Simulation summary

Crystal & Symmetry & Case & Functional & Remark & Result \\
\hline
clean Mo(110) & - & C atom (in C2H6N; bonded to 3 H and N; one of 2 alike) of reacted Ta(NMe2)5 (split into C8H24N4Ta (on Mo) and C2H6N (on Mo)), at a coverage of 0.89/nm² & r²SCAN ΔSCF on r²SCAN+rVV10 geometries & not checked against measurements; other products may be lower & C 1s binding energy plus the adsorbate-free surface's work function, minus the 1s binding energy of C bonded to 3 H and N in gas-phase Ta(NMe2)5 -0.53 eV; initial-state part of the C 1s shift (relative to C bonded to 3 H and N in gaseous Ta(NMe2)5, after adding the adsorbate-free surface's work function) 1.90 eV; final-state (screening) part of the C 1s shift (relative to C bonded to 3 H and N in gaseous Ta(NMe2)5, after adding the adsorbate-free surface's work function) -2.43 eV \\
RuAl & Pm-3m & interstitial S, under 1 bar of S2, if no compound forms & RPBE on rescaled r²SCAN geometries & not checked against measurements & log₁₀ solubility of S (S/host atomic ratio) at 100 °C -37.6; log₁₀ solubility of S (S/host atomic ratio) at 400 °C -23.1; log₁₀ solubility of S (S/host atomic ratio) at 800 °C -16.4 \\
amorphous Al2O3 surface with an OH density of 7.2 nm⁻² & - & reaction [C6H5N]H* + Mo(NtBu)2(NMe2)2 → [C6H5N]Mo(NtBu)2(NMe2)* + HNMe2 (Mo(NtBu)2(NMe2)2 = bis(tert-butylimido)bis(dimethylamido)molybdenum) at a full inhibitor layer of aniline (bound by aniline + OH* → C6H6N* + H2O; 4.5 per nm²), less one molecule per cell,, surface cell area 1.11 nm² & HSE06-D3(BJ)//r²SCAN+rVV10 & not checked against measurements; crowded by its periodic images; one patch of a glass that a learned potential made; the slab has a lower form & E_TS − E_IS, with the adsorbed state as initial state (IS) 2.77 eV \\
amorphous HfO2 on amorphous Al2O3 & - & O atom (bonded to 1 Al at 1.83 Å and 3 Hf at 2.12 to 2.30 Å; 2.6 Å from the defect's centre; 0.6 Å into the amorphous HfO2 from the interface) at an O vacancy (charge -2; 0.5 Å into the amorphous Al2O3 from the interface) in a stack & HSE06 ΔSCF & atoms' shifts narrowly missed their lab check; one small model of the interface & O 1s chemical shift from the average binding energy in the bulk-like region of the amorphous HfO2 in the absence of the defect 0.39 eV \\
gaseous SiCl3(O2CH) & - & name: trichloro(formato)silane & r²SCAN-D4//ωB97X-D3(BJ) & not checked against measurements & vertical ionization potential 10.67 eV; adiabatic IP 10.23 eV; adiabatic EA 0.94 eV; vertical detachment energy of the anion 3.18 eV \\
amorphous InGaZnO4 with a low mass density of 5.53 g cm⁻³ & - & O atom (bonded to 1 In, 1 Ga and 2 Zn; 3.21 Å from the defect) at an O vacancy holding two H (charge 0; as two H on metals; the missing O was bonded to 4 In; nearest metals In at 2.1 Å, In at 2.3 Å, In at 2.3 Å, In at 2.5 Å and Zn at 3.5 Å) & HSE06 on r²SCAN geometries & such values missed their lab check; a learned potential made the glass; the structure isn't a minimum in HSE06 & ¹⁷O NMR quadrupolar coupling parameter C_Q -3.50 MHz \\
isolated neutral Se–Lu diatomic system & - & lowest-energy state found, μ > 0 for Lu(δ+) polarity & scalar-relativistic r²SCAN & - & μ at 0.35 Å separation -1.28 D; μ at 0.4 Å separation -0.62 D; μ at 0.45 Å separation -0.10 D; μ at 0.5 Å separation 0.61 D; μ at 0.6 Å separation 3.18 D; μ at 0.7 Å separation 3.11 D \\
gas-phase reaction SiI(NMe2)3 → Si(NMe2)3 + I & - & - & a collision-limit estimate on r²SCAN-D4//PBE0-D3(BJ) & not checked against measurements & log₁₀ of the upper-bound high-pressure-limit rate coefficient in s⁻¹ at 200 °C -18.6; log₁₀ of the upper-bound high-pressure-limit rate coefficient in s⁻¹ at 300 °C -12.4; log₁₀ of the upper-bound high-pressure-limit rate coefficient in s⁻¹ at 400 °C -8.0 \\
gaseous Ga2(OtBu)6 & - & from the crystal with space group P-1, 1 formula unit per primitive cell, hypothetical packing copied from the In analogue, an ordered model of a disordered crystal & rev-vdW-DF2 & - & dipole moment μ 0.00 D; lowest harmonic frequency 18 cm^-1; mean r(Ga–O) 1.876 Å \\
amorphous oxide of In and Ga in the atomic ratio 1:5 & - & O atom (bonded to 3 Ga; 3.57 Å from the defect) at interstitial H (charge -1; as a hydroxyl; nearest metals Ga at 2.4 Å, Ga at 2.7 Å, In at 2.7 Å, Ga at 2.9 Å and Ga at 3.6 Å) & HSE06 on r²SCAN geometries & such values missed their lab check; a learned potential made the glass; metals trap two of the electrons, and in HSE06 such forms are almost never as stable as charge +1; includes a lasting rearrangement of the glass & ¹⁷O NMR quadrupolar coupling parameter C_Q 4.57 MHz \\
α-cristobalite SiO2(101) with 4.9 single Si-OH groups per nm² & - & etch step (*O)3Si(OH) + HCl(g) → (*O)2SiCl(OH) + *OH (HCl breaking the Si-O back bond), 1.63 nm² supercell & transition-state theory on r²SCAN+rVV10 & this method missed its lab check on barriers & log10 of the reaction rate per free site (s⁻¹) from the gas at 1 Torr and 25 °C -15.7; log10 of the reaction rate per free site (s⁻¹) from the gas at 1 Torr and 250 °C -8.2; log10 of the reaction rate per free site (s⁻¹) from the gas at 1 Torr and 600 °C -4.1; log10 k_ads→TS (s⁻¹) at 25 °C, adsorbed state as reactant -12.2; log10 k_ads→TS (s⁻¹) at 250 °C, adsorbed state as reactant -1.8; log10 k_ads→TS (s⁻¹) at 600 °C, adsorbed state as reactant 3.7 \\
Si(001)-2×1 with all other surface sites capped by H & - & band of the bend of GeH bonded to Ge and two Si (2 modes per cell) at the reacting site after the step SiH3CH3(g) → SiH2CH3* + H* (at the two atoms of one dimer (bare Ge and bare Ge)), 2.4 nm² surface cell & DFT-PBEsol & the product may have lower forms & intensity-weighted band centre (harmonic) 541 cm^-1 \\
interstitial F in a Ti3AlC(001)/m-HfO2(001)/Ti3AlC(001) stack & - & 2.0 Å from the terminating plane of the electrode at interface 1, density per area 7.5×10¹³ cm⁻² & DFT-r2SCAN & one site in one model & number of electrons transferred from the defect to the electrode (Bader) -0.52; shortest bond distance from the F atom, to a neighboring Al 2 Å; Bader partial charge of F -0.92 e \\
charge-compensated Sc-doped tetragonal ZrO2 (P42/nmc) with Sc on 6.25% of cation sites and vacancies on 1.56% of O sites & - & zero stress, one Zr30Sc2O63 special quasirandom structure (SQS) & DFT (LDA) & not checked against measurements & calculated energy gap (counting any defect levels) 3.87 eV \\
*CCHCHCHCO → *CCHCHCHC + *O over Ni(111) & - & - & optB88-vdW//rev-vdW-DF2 & the same calculation in rev-vdW-DF2 missed its lab check & energy barrier for the surface reaction from the adsorbed initial state 0.76 eV \\
β-Si3N4(0001) surface terminated with 6.0 OH nm⁻² and 6.0 NH nm⁻² & - & reaction O-H* + Ru(cymene)(chd) → O-Ru(cymene)(chd·H)* (Ru(cymene)(chd) = (1,3-cyclohexadiene)(p-cymene)ruthenium), 1.50 nm² surface unit cell, gas-phase pressure of 10 Pa & transition-state theory on r²SCAN+rVV10 & this method missed its lab check on sticking probabilities; a lower path may exist; the product can fall back, so it assumes a further step that takes 1 s; the slab has a lower form & log10 of the site-normalised net rate (s⁻¹) at 150 °C, parallel reactions not considered -13.0; log10 of the site-normalised net rate (s⁻¹) at 250 °C, parallel reactions not considered -13.6; log10 of the site-normalised net rate (s⁻¹) at 350 °C, parallel reactions not considered -14.1; log10 of the site-normalised net rate (s⁻¹) at 450 °C, parallel reactions not considered -14.4 \\
surface reaction RhCl(PF3)2(ads) + H(ads) → Rh(PF3)2(ads) + HCl(ads) on Rh(111) bearing 12.7 preadsorbed H per nm² & - & supercell area of 1.57 nm² & rev-vdW-DF2 & - & Rh-Cl separation at the saddle point for the dissociating bond 3.13 Å; Cl-H bond length in the transition state (forming bond) 1.35 Å; magnitude of the TS imaginary frequency with the slab atoms held fixed 24 cm^-1; net atomic Bader charges summed over the adsorbate in the transition state 0.07 e; ZPE correction to the forward barrier -0.03 eV \\
m-HfO2 & - & Fe_i center, charge -1, spin 1/2, about C1 symmetry, nucleus: Hf with 7 O at 2.04 to 2.25 Å, 4.43 Å from the atom with the most spin & r²SCAN on HSE06 geometries & hardly checked against measurements for such a metal; the orbital term is left out, and may be large; the isotropic part lacks core polarization & isotropic component of the ¹⁷⁷Hf hyperfine tensor 11.3 MHz; ¹⁷⁷Hf dipolar HFC A_dip (A∥ = A_iso + 2A_dip) 0.87 MHz \\
*NH2NH → *NH2N + *H over Ru(0001) & - & - & optB88-vdW//rev-vdW-DF2 & the same calculation in rev-vdW-DF2 missed its lab check & energy barrier for the surface reaction from the adsorbed initial state 1.32 eV \\
isolated neutral Ne–La diatomic system & - & ΔE = E_pair − ΣE_atom, lowest electronic state identified & scalar-relativistic r²SCAN & not checked against measurements & pair interaction energy at an interatomic distance of 0.5 Å 1049.1 eV; pair interaction energy at an interatomic distance of 0.6 Å 614.6 eV; pair interaction energy at an interatomic distance of 0.7 Å 374.7 eV; pair interaction energy at an interatomic distance of 0.8 Å 226.5 eV \\
rutile-phase TiO2 with 2 substitutional Si on the Ti sublattice per 8-formula-unit supercell & - & one quasirandom arrangement, zero-stress geometry, space group Cm (No. 8), ideal rutile axis convention a ≤ b, one domain, strain clamped, 0 K & DFT (LDA) & the same calculation in r2SCAN+rVV10 missed its lab check; a very soft mode makes the permittivity uncertain along one axis; the cell is polar, so this may be a frozen ferroelectric's response; its symmetry isn't settled; undoped rutile TiO2 comes out much too soft & lowest principal value of the static dielectric constant κ 53.1; intermediate principal static dielectric constant 64.1; largest principal static dielectric constant 680 \\
monoclinic ZrO2 & - & F_O–H_i center, charge +1, spin 1/2, on the O site with 3 Zr at a mean 2.09 Å, about C1 symmetry, nucleus: Zr with 7 O at 2.08 to 2.25 Å, 3.25 Å from the atom with the most spin & r²SCAN on HSE06 geometries & hardly checked against measurements for such a metal; this charge is never the stable one; much of the isotropic part may be the PAW potential's error; the isotropic part is numerically unsure by about 3 MHz; the orbital term is left out, and may be large; the isotropic part lacks core polarization; in a test radical the isotropic part was over 25% off the all-electron value & isotropic ⁹¹Zr HFCC 21.7 MHz \\
P substituting for Al at the Σ3 (112)[1-10] symmetric tilt grain boundary in L12 Al3Sc & - & solute coverage 0.61 atoms/nm² & LAK + Landauer transport & the same calculation in r2SCAN missed its lab check on pure metals' clean boundaries; may not be converged & solute-induced increase in specific grain boundary resistance 0.020 fΩ m²; ASR (area-specific resistance) 1.80 fΩ m²; mean probability of electron backscattering at the interface 50.2 %; ballistic Landauer conductance per unit area 0.2793 ×10¹⁵ S/m² \\
indium phosphide InP & - & O_P center, charge 0, spin 1/2, about Td symmetry, nucleus: P with 4 In at 2.56 Å, 7.23 Å from the atom with the most spin, mean of 12 alike, the higher in isotropic coupling's size of 2 such & DFT-HSE06 & - & atomic spin population (Voronoi partitioning) 0.001 electrons \\